When a C atom (bonded to 3 H and N; C-N 1.44 Å; one of 4 alike) of intact adsorbed Sn(NMe2)4 on bare (0001)-oriented ruthenium surface (surface coverage 0.99 nm⁻²) is calculated with PBEsol ΔSCF on r2SCAN+rVV10 geometries (remark: its lab check passed, but had no case like this; partly dissociated, with a bond stretched by over 18%; at best metastable, as a reacted form is lower), the binding energy of the C 1s photoemission line (zero at the Fermi level, calibrated using one measured line) is 284.71 eV.

When the reaction MoO2Cl2 → MoO2Cl* + Cl* at a full inhibitor layer of (dimethylamino)trimethylsilane (bound by SiMe3(NMe2) + H* → SiC3H9* + C2H7N; 3.4 per nm²), less one molecule per cell, on non-crystalline InGaZnO$_4$ with 6.9 surface OH groups per square nanometer (simulation cell cross-section 1.16 nm²) is calculated with r2SCAN+rVV10 (remark: not checked against measurements; one patch of a glass that a learned potential made; the slab has a lower form), the reaction energy before product desorption, relative to the separated reactants is -1.92 eV.

We ran PBEsol ΔSCF on r2SCAN+rVV10 geometries on a Hf atom (in C3H9HfO3; bonded to 3 O, and to 3 O of the surface) of reacted Hf(OMe)4 (split into C3H9HfO3 (on O and Si) and CH3O (on Si)) on dried amorphous SiO$_2$ surface with strained, exposed Si and a free OH density of 1.4 nm⁻² (surface coverage 0.69 nm⁻²) (remark: its lab check passed, but had no case like this; one small patch, and a learned potential made the glass; the surface is metastable, as it has a lower form; its calibration, in a metal, may not carry over; other products may be lower; less sure for a transition metal in a compound) and found that its Hf 4f7/2 XPS peak position on a binding-energy scale zeroed at the adsorbate-free surface's vacuum level and calibrated with one measured line is 21.45 eV.

When perovskite SrTiO$_3$ with 1 Sr replaced by La and 1 Ti by Al in a supercell of 4 formula units (lowest arrangement found, (001) film clamped to the lattice of LaNiO3, space group P2, pseudocubic axes a ≤ b) is calculated with PBEsol on r2SCAN+rVV10 geometries (remark: this method missed its lab check; for one orientation of the dopants), the aa component of the electronic dielectric tensor is 5.67, the ε$_∞$ along b is 5.80 and the ε$_∞$ (E ∥ c) is 5.67.

When the gas-phase dissociative ionization e⁻ + ZnCl(hfac) → Zn(hfac)⁺ + Cl + 2 e⁻ (hfac: hexafluoroacetylacetonato) is calculated with B2GP-PLYP-D3(BJ)//ωB97X-D3(BJ) (remark: not checked against measurements), the thermochemical threshold at 0 K is 12.23 eV.

We ran PBEsol ΔSCF on r2SCAN geometries on Cl at the O position paired with N at the O position in monoclinic zirconia (charge 0, on the O site with 3 Zr at 2.05 to 2.16 Å and the O site with 4 Zr at 2.15 to 2.27 Å, atom: N with 4 Zr at 2.12 to 2.21 Å and 4 O at 2.56 to 2.72 Å, part of the defect) (remark: such values missed their lab check) and found that its ΔE$_B$(N 1s) relative to N_O (q = -1) is 0.24 eV.

We ran r2SCAN+rVV10//rev-vdW-DF2 on the reaction Co(CH2CHCH2)(CO)3(g) + 6 SiH2Cl2(g) → CoSi2(s) + 4 SiHCl3(g) + CH3CHCH2(g) + 3 CO(g) + 7/2 H2(g) (remark: this method missed its lab check, putting depositions too far uphill) and found that its ZPE-uncorrected reaction energy (electronic energies only) is 0.16 eV, its ΔG at 200 °C with each gas at 1 bar is -2.55 eV, its ΔG at 300 °C with each gas at 1 bar is -3.06 eV and its ΔG at 400 °C with each gas at 1 bar is -3.57 eV.

We ran PBEsol on rescaled r2SCAN geometries on an unsupported 1.06-nm-thick nanosheet with (110) faces, made of cubic IrAl (Pm-3m, no. 221) (5 atomic planes, ordered array of 7.9 N adatoms per nm² on the upper surface) and found that its DOS at E$_F$ per conductor atom is 0.358 states/(eV atom).

We ran transition-state theory on optB88-vdW//r2SCAN+rVV10 (no better than guessing on published processes) on the initial uptake of tricarbonyl(trimethylenemethane)ruthenium after the inhibitor ethanol (100 Pa; a layer with a one-molecule gap in each cell wherever it stays) on uncovered TiN(100) vs. amorphous Si$_3$N$_4$ functionalized with NH$_2$ at 4.3/nm² and NH at 4.3/nm² (P$_{prec}$ = 10 Pa) (remark: r2SCAN+rVV10 missed its lab check on sticking probabilities; first steps on ideal surfaces, not a film's selectivity; one patch of a glass that a learned potential made; the limits are for a further step that takes 1 s or no time; the slab has a lower form; this approach missed its lab check on selectivity; uptake on Si3N4 is rough; uptake on TiN(100) may be too low) and found that its lower-bound estimate of the decadic logarithm of the uptake-rate ratio of TiN(100) to Si$_3$N$_4$ at 150 °C is -21.2, its lower-bound estimate of the decadic logarithm of the uptake-rate ratio of TiN(100) to Si$_3$N$_4$ at 250 °C is -19.6, its lower-bound estimate of the decadic logarithm of the uptake-rate ratio of TiN(100) to Si$_3$N$_4$ at 350 °C is -18.6, its upper bound of the log10 uptake-rate ratio of TiN(100) to Si$_3$N$_4$ at 150 °C is -7.3, its upper bound of the log10 uptake-rate ratio of TiN(100) to Si$_3$N$_4$ at 250 °C is -4.9 and its upper bound of the log10 uptake-rate ratio of TiN(100) to Si$_3$N$_4$ at 350 °C is -4.4.

When a surface Al atom (bonded to 6 Ni and 4 Al, and to Br of the adsorbate; 0.1 Å above the adsorbate-free surface's top heavy atom; one of 4 alike) beside intact adsorbed TiBr4 on pristine NiAl (110) facet (surface coverage 1.08 nm⁻²) is calculated with PBEsol ΔSCF on r2SCAN+rVV10 geometries (remark: its lab check passed, but had no case like this; its calibration, in a metal, may not carry over), the binding energy of the Al 2p3/2 photoemission line (zero at the Fermi level, calibrated using one measured line) is 72.80 eV.

We ran rev-vdW-DF2 on the reaction Mo(PhEt)* + O* → Mo* + cyclo[C(CH2CH3)(O)CHCHCHCHCH]* on Mo(321) (PhEt: ethylbenzene) (remark: the saddle is only one stage's, and another may be higher; the barrier may be too low, as DFT didn't follow the whole path; DFT didn't follow the whole path) and found that its stretched Mo-C bond length in the TS geometry (bond breaking) is 3.03 angstrom, its C–O distance in the transition state, forming bond is 1.52 angstrom, its rigid-slab imaginary frequency at the first-order saddle point, given as a positive number is 30 cm^-1, its net adsorbate charge at the transition state from Bader analysis is -1.79 e and its ZPE correction to E$_a$,fwd is 0.05 eV.

When gaseous TaF4(OiPr)⁻ (doublet, anion of: tetrafluoro(isopropoxo)tantalum) is calculated with ωB97X-D3(BJ), the zero-point vibrational energy is 2.879 eV.

We ran r2SCAN-D4//ωB97X-D3(BJ) on dissociative electron attachment to gas-phase ReO$_2$Cl$_3$ yielding Cl⁻ and ReO$_2$Cl$_2$ (remark: not checked against measurements) and found that its thermochemical threshold at 0 K is -1.37 eV.

When a Ga atom (in C2H6Ga; bonded to 2 C, and to Si of the surface) of reacted GaMe3 (split into C2H6Ga (on Si) and CH3 (on Si)) on adsorbate-free Si(100) with buckled Si-Si dimers in a p(2×2) arrangement (surface coverage 0.85 nm⁻²) is calculated with HSE06 ΔSCF on r2SCAN+rVV10 geometries (remark: its lab check passed, but had no case like this; its calibration, in a metal, may not carry over; other products may be lower), the Ga 2p3/2 XPS peak position on a binding-energy scale zeroed at the adsorbate-free surface's vacuum level and calibrated with one measured line is 1122.14 eV.

When V_O defect in amorphous In-Ga-Zn oxide, In/Ga/Zn = 2/3/1 (structure 2, 174 atoms per cell) is calculated with DD-PBE0 (remark: a learned potential made the glass; not checked against measurements; the highest saddle's energy is only estimated; corrected for the glass's own relaxation), the long-range diffusion barrier relative to the most stable site, q = +2 is 1.97 eV.

When orthorhombic Sc$_2$Pt$_3$Si$_2$ (Pbam, no. 55) (r2SCAN cell and atomic positions, with b > a > c) is calculated with LAK + Boltzmann transport with a constant mean free path (remark: not checked against measurements), the transverse orbital magnetoresistance Δρ/ρ at Bλ = 100 T nm (averaged over three axes) is 1.2 %, the transverse orbital magnetoresistance Δρ/ρ at Bλ = 1000 T nm (averaged over three axes) is 43 %, the relative resistivity change from orbital motion in a longitudinal magnetic field, averaged over three axes at Bℓ = 100 T nm is 0.23 % and the relative resistivity change from orbital motion in a longitudinal magnetic field, averaged over three axes at Bℓ = 1000 T nm is 7.8 %.

When an O atom (bonded to 2 Ga and 2 Zn at 1.85 to 2.12 Å) in a-Ga-Zn-O (cation ratio Ga:Zn = 1:1) (non-defective cell, melt-quench realization 2) is calculated with r2SCAN with semicore states (remark: such values missed their lab check; a learned potential made the glass), the NQCC C_Q for ¹⁷O is 2.27 MHz.

When the third intermediate in the aqueous cleavage of the Si-N bond of Si(NH2)2F-NHSiH3 (a cluster model of silicon nitride) by H3PO4 (3 further explicit waters, etchant at 1 mol/L, associative path; at this point: adduct) is calculated with B3LYP-D4/C-PCM, the Si–N(leaving group) distance is 1.762 angstrom.

When the silicon nitride wet-etch step in which aqueous H$_3$O⁺ breaks the Si-N bond of the model cluster Si(NH$_2$)$_2$(OH)-NHSiH$_3$ by acid hydrolysis (no further explicit waters, etchant at 1 mol/L, an alternative to the lowest path found, associative path) is calculated with PBE0-D3(BJ)/SMD//B3LYP-D4 (remark: this method missed its lab check; with so few waters the separated reactants lie too high, so the etchant seems too reactive; ωB97M-V's Si-N barriers are far below those from measured etch rates), the Gibbs energy of activation at 25 °C taken as the largest increase from the reactants or any preceding minimum is 123.3 kJ mol⁻¹.

When a Ti interstitial in orthorhombic titanium disilicide (Fddd, no. 70) (cell axes in order of increasing length a, b, c) is calculated with GGA-PBEsol (remark: not checked against measurements), the effective formation energy at 300 °C and exact stoichiometry is 4.09 eV.

We ran TASK on r2SCAN+rVV10 geometries on 2H-MoSe2 (P63/mmc) with As on 6.25% of the Se sites (2.0×10²¹ cm⁻³) (bulk layered crystal, periodic array of neutral dopants, at the undoped r2SCAN+rVV10 lattice, no spin-orbit coupling) (remark: the same calculation in HSE06 missed its lab check) and found that its optical effective mass of the undoped host at the same hole concentration in the rigid-band approximation is 1.01 m_0 and its unscreened Drude plasma frequency of the pure host with equivalent rigid-band hole doping is 1.66 eV.

We ran ωB97X-D3(BJ) on gaseous ZnCl (name: zinc monochloride) and found that its zero-point vibrational energy is 0.024 eV and its harm. freq. is 380 cm^-1.

When RuH(PF$_3$)(ads) → Ru(PF$_3$)(ads) + H(ads) on Al-terminated RuAl(100) is calculated with r2SCAN+rVV10//rev-vdW-DF2 (remark: this method puts whole depositions too far uphill), the reaction energy E$_{rxn}$, non-interacting separate adsorbates is 0.74 eV.

When the gas-phase electron-impact dissociative ionization IrO$_2$H$_2$ + e⁻ → O⁺ + Ir(O)H$_2$ + 2e⁻ is calculated with CCSD(T)//ωB97X-D3(BJ) (remark: not checked against measurements; some of this molecule's thresholds have a large triples correction), the thermochemical threshold at 0 K is 18.39 eV.